Simulation summary

[HSE06] Sc6In2O (space group Fm-3m), silicon on the indium site (Si(In)), 1 out of 8: substitution energy = 0.02 eV
[SevenNet-0 (machine-learned potential)] K2GeF6 (space group P-3m1): shear modulus (Hill average) = 10.15 GPa, Young's modulus (Hill average) = 26.98 GPa, elastic constant C11 = 57.94 GPa, elastic constant C12 = 21.03 GPa, elastic constant C13 = 12.75 GPa, elastic constant C33 = 36.54 GPa
[r²SCAN] In2Al4N5As (space group P3m1), Er substituting for In (site 2 of 2), 1 in 8: substitution energy = -3.27 eV
[PBEsol] BaMgAu2Zn2(10-10) slab (space group P-3m1), thickness t = 7.8 Å: density of states within about 0.2 eV of the Fermi level = 0.529 states/eV per atom